First-principles data

amorphous oxide of In and Zn in the atomic ratio 1:3, O atom (bonded to 2 In and 2 Zn; 3.05 Å from the defect) (the lower in coupling of 2 such) at an O vacancy holding one H (charge +1; as H on metal; the missing O was bonded to 1 In and 3 Zn; nearest metals Zn at 2.0 Å, Zn at 2.0 Å, In at 2.4 Å, Zn at 2.4 Å and Zn at 3.2 Å)
functional: LAK on r²SCAN geometries
remark: such values missed their lab check; a learned potential made the glass
quadrupole coupling C_Q of ¹⁷O: -0.69 MHz

amorphous In-Ga-Zn oxide (In:Ga:Zn = 1:3:6), O atom (bonded to 1 Ga and 3 Zn; 2.52 Å from the defect) at an O vacancy holding one H (charge -1; as H on metal; the missing O was bonded to 1 Ga and 3 Zn; nearest metals Zn at 1.4 Å, Zn at 1.4 Å, Zn at 1.6 Å, Zn at 3.4 Å and Zn at 3.4 Å)
functional: LAK on r²SCAN geometries
remark: such values missed their lab check; a learned potential made the glass; metals trap two of the electrons, and in HSE06 such forms are almost never as stable as charge +1; the sign means little, as η is near 1
quadrupole coupling C_Q of ¹⁷O: 3.15 MHz

amorphous In-Ga-Zn oxide (In:Ga:Zn = 2:1:1), O atom (bonded to 3 In and 1 Ga; 3.07 Å from the defect) at interstitial H (charge +1; as a hydroxyl; nearest metals Zn at 2.4 Å, Ga at 2.5 Å, In at 2.7 Å, Zn at 2.8 Å and Ga at 3.1 Å)
functional: HSE06 on r²SCAN geometries
remark: such values missed their lab check; a learned potential made the glass
quadrupole coupling C_Q of ¹⁷O: 3.48 MHz

amorphous oxide of In and Zn in the atomic ratio 1:1, O atom (bonded to 2 In and 2 Zn; 2.98 Å from the defect) at an O vacancy (charge +2; the missing O was bonded to 2 In and 1 Zn; nearest metals In at 2.0 Å, In at 2.1 Å, Zn at 2.8 Å, Zn at 3.3 Å and Zn at 3.5 Å)
functional: LAK on r²SCAN geometries
remark: such values missed their lab check; a learned potential made the glass
quadrupole coupling C_Q of ¹⁷O: -2.02 MHz

amorphous oxide of In and Zn in the atomic ratio 5:1, O atom (bonded to 3 In and 1 Zn at 1.99 to 2.23 Å), defect-free, melt-quenched sample 2
functional: HSE06 on r²SCAN geometries
remark: such values missed their lab check; a learned potential made the glass
quadrupole coupling C_Q of ¹⁷O: 2.48 MHz

In₂O₃ (amorphous), O atom (bonded to 4 In at 2.08 to 2.25 Å), defect-free, melt-quenched sample 1
functional: HSE06 on r²SCAN geometries
remark: such values missed their lab check; a learned potential made the glass; the sign means little, as η is near 1
quadrupole coupling C_Q of ¹⁷O: 1.39 MHz

amorphous In-Ga-Zn oxide (In:Ga:Zn = 2:1:3), O atom (bonded to 1 In and 3 Zn; 3.74 Å from the defect) at interstitial H (charge -1; as a hydroxyl; nearest metals In at 2.5 Å, Zn at 2.7 Å, In at 2.8 Å, In at 2.8 Å and In at 3.1 Å)
functional: HSE06 on r²SCAN geometries
remark: such values missed their lab check; a learned potential made the glass; it may ionize in a larger cell; metals trap two of the electrons, and in HSE06 such forms are almost never as stable as charge +1; includes a lasting rearrangement of the glass; the sign means little, as η is near 1
quadrupole coupling C_Q of ¹⁷O: 2.15 MHz

InGaZnO₄ (amorphous), O atom (bonded to 1 In and 2 Ga; 2.70 Å from the defect) at an O vacancy holding two H (charge 0; as two H on metals; the missing O was bonded to 1 In, 1 Ga and 1 Zn; nearest metals Ga at 1.9 Å, Zn at 2.3 Å, In at 2.5 Å, Ga at 2.8 Å and Ga at 3.1 Å)
functional: LAK on r²SCAN geometries
remark: such values missed their lab check; a learned potential made the glass; includes a lasting rearrangement of the glass
quadrupole coupling C_Q of ¹⁷O: 4.76 MHz